Simulation summary

Sn₃AlHf₅ (P6₃/mcm, No. 193)
functional: r2SCAN
incompressibility: 121 GPa

Cr5B6 (Cmmm)
functional: PBEsol
incompressibility: 320 GPa